First-principles data

Crystal & Space group & Theory & m*$_{DOS}$ (electrons) [m_e] & Effective density of states at the conduction band edge at 300 K [per cm³] & Energy separation to the next conduction band [eV] & m$_{h}$* [m_e] & Valence band DOS mass [m_e] & VB effective density of states at 300 K [per cm³] \\
\hline
Cs$_{2}$GeBr$_{5}$F & I4mm & r2SCAN+rVV10 & 0.46 & 7.8e+18 & 3.78 & 1.4 & 2.8 & 1.2e+20 \\